DFT results

| Crystal | Case | Functional | Remark | Result |
|---|---|---|---|---|
| CCHC(C)CHO adsorbed on Ru(10-11) | - | optB88-vdW//rev-vdW-DF2 | the same calculation in rev-vdW-DF2 missed its lab check | formation energy relative to CH4(g), H2O(g) and H2(g) 4.73 eV |
| Ni(CH2CHCH2) adsorbed on the Ni/Si termination of NiSi(111) | - | optB88-vdW//rev-vdW-DF2 | the same calculation in rev-vdW-DF2 missed its lab check | formation energy, ΔE_form, using solid Ni, CH4 gas and H2 gas as references 1.24 eV |
| CH2NC adsorbed on Si-terminated MnP-type RhSi(011) (axes b < a < c) | - | rev-vdW-DF2 | this method missed its lab check | formation energy relative to CH4(g), NH3(g) and H2(g) 3.21 eV |
| one added water molecule (whole or as two hydroxyls) in amorphous Ga-Zn oxide (Ga:Zn = 1:5) | at a site beside a void where it rests at charge 0 as two hydroxyls, with O bonded to Zn at 2.02 Å, Zn at 2.03 Å, Zn at 2.22 Å, and O bonded to Zn at 1.99 Å, Zn at 2.03 Å, Zn at 2.08 Å, Fermi level at the conduction band minimum, against water vapour | HISS | a learned potential made the glass; not checked against measurements, and a related check on crystals missed; without dispersion; one site in one model; includes a lasting rearrangement of the glass | formation energy of the defect in the 0 charge state -1.56 eV |
| tmm adsorbed on Si-terminated tetragonal MoSi2(112) | tmm: trimethylenemethane | optB88-vdW//rev-vdW-DF2 | the same calculation in rev-vdW-DF2 missed its lab check | formation energy relative to CH4(g) and H2(g) 2.67 eV |
| CH2CCHC adsorbed on Sc/Si-terminated ScSi(010) (axes c < a < b) | - | rev-vdW-DF2 | this method missed its lab check | formation energy relative to CH4(g) and H2(g) 4.85 eV |
| fluorine interstitial (F_i) in a-In-Ga-Zn-O with In:Ga:Zn = 2:2:1 | fluoride site at q = -1, F–In bond lengths 2.13 and 2.14 Å, Fermi level at the CBM, referenced to ½F2 | HISS | a learned potential made the glass; not checked against measurements; one site in one model | formation energy of the defect in the -1 charge state -3.81 eV |
| single O2 molecule in an interstitial position in amorphous 1:2 In-Ga oxide | void-adjacent site, q = 0 geometry: triplet O2, d(O–Ga) = 2.26 Å, no metal bond on the second O, EF = E_CBM, referenced to gas-phase O2 | HSE06 | a learned potential made the glass; not checked against measurements, and a related check on crystals missed; without dispersion; one site in one model | formation energy of the defect in the 0 charge state 1.85 eV; formation energy of the defect in the -1 charge state 0.59 eV; formation energy of the defect in the -2 charge state 0.15 eV |
| CHCCHCHC/Ni(111) adsorption system | - | rev-vdW-DF2 | this method missed its lab check | formation energy relative to CH4(g) and H2(g) 5.39 eV |
| Cl_O defect in amorphous InGaZnO4 with a low mass density of 4.75 g cm⁻³ | O site originally coordinated by Zn (2.06 Å) and two In (2.07, 2.09 Å), EF at the CBM, referenced to ½Cl2 and ½O2 | DD-PBE0 | a learned potential made the glass; not checked against measurements; one site in one model | formation energy of the defect in the +1 charge state 1.41 eV |
| Ti(CH3CH(CH3)OH)(CH3CH(CH3)O)2(NH2) adsorbed on N/Ti-terminated TiN(100) | - | r2SCAN+rVV10//rev-vdW-DF2 | the same calculation in rev-vdW-DF2 missed its lab check | formation energy with Ti(s), CH4(g), H2O(g), NH3(g) and H2(g) as reference species 0.39 eV |
| CH3CC/Ir(111) adsorption system | - | rev-vdW-DF2 | this method missed its lab check | formation energy relative to CH4(g) and H2(g) 2.78 eV |
| near-interface V_O in a HfO2/SiO2/Si(110) heterostructure | 0.6 Å into the amorphous SiO2 from interface 2, the first interface of SiO2 with HfO2, at a site bonded to 2 Hf + 1 Si, Fermi level at the VBM of Si, against O2 molecules | r²SCAN | one site in one model; not checked against measurements | formation energy, charge state 0 6.05 eV |
| Mo(N(CH3)2)2 adsorbed on Mo(321) | - | RPBE//rev-vdW-DF2 | the same calculation in rev-vdW-DF2 missed its lab check | E_f (vs. Mo(s), CH4(g), NH3(g), H2(g)) 3.84 eV |
| Cl_i in amorphous Ga2O3 | site where it sits as a chloride ion in charge state -1, Cl bonded to two Ga atoms at 2.31 and 2.35 Å, EF at the CBM, relative to ½Cl2 | r²SCAN | a learned potential made the glass; not checked against measurements; one site in one model | formation energy of the defect in the -1 charge state -1.47 eV |
| Al(Me-amd)(CH3) adsorbed on Al-terminated θ-CuAl2(001) | Me-amd: N,N'-dimethylacetamidinate | rev-vdW-DF2 | this method missed its lab check | E_f (vs. Al(s), CH4(g), NH3(g), H2(g)) 2.52 eV |